DFT results

SiH2I2 adsorbed on Si(100)-(2×1), with one Cl on each dimer atom, coverage 0.85 per nm², intact; r2SCAN+rVV10 (remark: at best metastable, as a reacted form is lower in r2SCAN+rVV10); shortest nonbonded distance from I of the adsorbed species to Cl of the substrate surface 3.84 angstrom; largest change in I-Si bond length on adsorption 0.008 angstrom; largest change in Si-H bond length on adsorption 0.001 angstrom